DFT results

With r2SCAN-D4//ωB97X-D3(BJ), we obtain for the gas-phase dissociative electron attachment e⁻ + SiH2(nPr) → SiH(nPr)⁻ + H (remark: not checked against measurements) a thermodynamic energy threshold E_thr at 0 K of 2.10 eV. Calculations on the gas-phase ion-pair formation e⁻ + c-C4H2F4 → C4H2F3⁺ (SMILES F[C]1C=CC1(F)F) + F⁻ + e⁻ (parent molecule: 3,3,4,4-tetrafluorocyclobutene) with PBE0-D3(BJ)//ωB97X-D3(BJ) (remark: not checked against measurements) yield a thermodynamic energy threshold E_thr at 0 K of 9.45 eV.